DFT results

crystal; space group; case; method; remark; total magnetic moment per cell [Bohr magnetons]; maximum local spin moment [Bohr magnetons]
YSc2GaN4; Pm; neutral N vacancy (next to 1 Ga, 1 Sc and 2 Y), 32-atom cell; mTASK; -; 1; 0.236
MgGaAlO4; Cm; Al-site Pb (6-fold site), 1 out of 8; TASK; -; 0.995; 0.292
Ba2NbIrO6; Fm-3m; K substituting for Ba, 1 in 8; mBJ; doubtful; 0.291; 0.052
lead tetroxide; P4_2/mbc; O-site P (site 1 of 2), 1 out of 16; rVV10; -; 0.999; 0.293
Al4PAs3; Pmn21; Ti substituting for Al (site 3 of 4), 1 in 16; HSE06; -; 1; 0.869
Zr2Sn2S7Se; P3m1; Br substituting for S (site 5 of 7), 3.57% Br; HSE06+D3(BJ); doubtful; 0.500; 0.070
K5AuO2Te; P4/mmm; Au-site Mg, 1 out of 4; GGA-PBEsol; -; 1; 0.025
hexagonal molybdenum ditelluride; -; Mo-site La, 1 out of 8; r²SCAN+rVV10; -; 3; 0.616
rhombohedral lanthanum aluminum oxide; -; La-site Ti, 1 out of 8; WC; -; 1; 0.923
BeCu2SiS4; I-42m; S-site I, 1 out of 20; GGA-PBEsol; -; 1; 0.212
GaAlNP; Pmn2_1; neutral interstitial N, periodic cell with 32 atoms; sX-LDA; doubtful; 1; 0.311
Sr4FeSbO8; Cmmm; O-site As (next to 1 Fe), 1 out of 16; r²SCAN; not the ground state; 9; 3.961